zero-bias junction of FE Hf0.5Zr0.5O2(001) (Pca2_1) with Ti-terminated TiN(111) on both sides, 8 cation planes thick, ordered alloy, rock-salt TiN strained to fit the film, single domain, polarization counted from cubic fluorite, with Si in place of all the outermost cations at its top interface, polarized away from the top interface / LDA on r2SCAN+rVV10 geometries (remark: not checked against measurements; an interface reacted; the film became distorted at an interface; the reference film became distorted at an interface) / change in electron barrier height at the top interface relative to the stoichiometric interface 0.58 eV
α-quartz SiO2 [P3221], As–Ga complex (As_Si–Ga_Si), charge +1, spin 1/2, about C1 symmetry, nucleus: Si with 4 O at 1.60 to 1.63 Å, 3.85 Å from the atom with the most spin / r2SCAN on HSE06 geometries (remark: HSE06, which gave the structure, may spread the hole too far; the isotropic part lacks core polarization) / A_iso(²⁹Si) 4.70 MHz / ²⁹Si anisotropic hyperfine parameter b (with A∥ = a + 2b) -0.40 MHz
In-Zn-O in the amorphous phase (In:Zn at. ratio 2:1), O atom (bonded to 4 In; 2.73 Å from the defect) at an O vacancy holding one H (charge +1; as H on metal; the missing O was bonded to 3 In and 1 Zn; nearest metals In at 2.1 Å, In at 2.2 Å, In at 2.5 Å, Zn at 2.7 Å and In at 3.6 Å) / LAK on r2SCAN geometries (remark: such values missed their lab check; a learned potential made the glass; includes a lasting rearrangement of the glass) / ¹⁷O quadrupole coupling constant (C_Q) -2.00 MHz
monoclinic ZrO2 [P21/c], Ga on Zr's site next to Ge on Zr's site, charge 0, spin 1/2, about C1 symmetry, nucleus: Ge with 6 O at 1.87 to 2.00 Å, part of the defect, 1.88 Å from the atom with the most spin / PBEsol on HSE06 geometries (remark: a lower, rearranged state exists; the isotropic part lacks core polarization) / a_iso(⁷³Ge) 10.3 MHz / b(⁷³Ge) (hyperfine tensor with A∥ = a + 2b) 0.19 MHz
Al3Zr [I4/mmm], free-standing 5.38 nm thick (001) film, D023 structure, 37 atomic layers, both faces Al-terminated and cut 2.14 Å above the next Al/Zr layer / RPBE on rescaled r2SCAN geometries (remark: this method missed its lab check on elements' work functions) / work function Φ 4.11 eV
Ge4Se3S [P-1], Mg on Ge's site, an ordered alloy, on the 2i site with 1 S + 2 Se neighbours at a mean 2.53 Å, with the pure elements as reservoirs / r2SCAN+rVV10 with HSE06 band edges (remark: not checked against measurements) / energy of defect formation with the Fermi level at the gap centre -1.82 eV / stable charge state q at midgap EF 0.00 e
wet-chemical oxidation of SiGe by aqueous H2O2 as modeled at the Si-Si bond of the SiF3-Si(SiH3)2GeH3 cluster, 3 further explicit waters, etchant at 1 mol/L, multistep oxidation / LC-ωPBE-D3(BJ)/SMD//B3LYP-D4 (remark: this method missed its lab check) / reactant-complex free energy at 25 °C, referenced to the free reactants 30.3 kJ mol⁻¹ / G(TS1) − G(separated reactants) for Si–O bond formation with H transfer at 25 °C 35.0 kJ mol⁻¹ / Gibbs free energy change for forming the intermediate adduct from the separated reactants at 25 °C 29.1 kJ mol⁻¹ / G_rel of TS2 (Si–O formation + Si–Si scission + O–O scission + H transfer, 25 °C, zero at isolated reactants) 75.8 kJ mol⁻¹ / product-complex free energy at 25 °C, referenced to the free reactants -483.0 kJ mol⁻¹
4H-SiC [P63mc], carbon–silicon divacancy (V_C–V_Si), in its lowest form at each charge / DFT-HSE06 (remark: the spin is unsure; not checked against measurements) / Ω_rel at q = 0 -1.4 Å^3 / slope of the defect formation energy versus biaxial strain in the (001) plane (tensile positive) for charge state 0 10 meV/% / strain derivative of the defect formation energy for uniaxial stress along [100] (tensile strain positive), charge state 0, minimum over defect orientations -24 meV/% / dE_f/dε for uniaxial stress ∥ [100] (ε > 0 in tension, q = 0, max. over orientations) 59 meV/%
gaseous Bi(SiH3)3, name: tris(silyl)bismuth / G0W0@ωB97X-D3(BJ)//ωB97X-D3(BJ) (remark: not checked against measurements) / electron binding energy of occupied level 8, numbered downward from the highest with degenerate levels taken together 19.5 eV
second intermediate in the aqueous cleavage of the Ge-N bond of GeF3-NHGe(OH)3 (a cluster model of the oxidised surface of a nitride of Ge) by F⁻, 3 further explicit waters, etchant at 1 mol/L, associative path; at this point: adduct / ωB97M-V/SMD//B3LYP-D4 / Ge-N Wiberg bond order (bond to the leaving group) 0.65 / IAO charge on the central Ge atom 1.80 e / IAO charge on the leaving N -1.07 e / Wiberg bond index of the newly formed Ge–O bond 0.39
Al(CH3)2Cl(a) → Al(CH3)Cl(a) + CH3(a) on Al-terminated Al3Ti(110) with 3.6 adsorbed CH3CH(CH3)O per nm², 1.4 nm² cell / harmonic transition-state theory on r2SCAN+rVV10//rev-vdW-DF2 (remark: the same calculation in rev-vdW-DF2 missed its lab check on clean surfaces' barriers; the layer rearranges into a higher form than its reference, and a lower one may exist; an adsorbed state may be short-lived; no saddle, and the path may rise further; may be too fast, as any rise to the separated fragments isn't counted) / log10 of the forward rate coefficient in s⁻¹ at 200 °C 7.9 / log10 of the forward rate coefficient in s⁻¹ at 300 °C 8.5 / log10 of the forward rate coefficient in s⁻¹ at 400 °C 8.9
Ga-Zn-O in the amorphous phase (Ga:Zn at. ratio 5:1), O atom (bonded to 3 Ga; 3.07 Å from the defect) at interstitial H (charge +1; as a hydroxyl; nearest metals Ga at 2.4 Å, Ga at 2.4 Å, Ga at 2.6 Å, Zn at 2.7 Å and Zn at 3.1 Å) / LAK on r2SCAN geometries (remark: such values missed their lab check; a learned potential made the glass) / ¹⁷O quadrupole coupling constant (C_Q) 5.37 MHz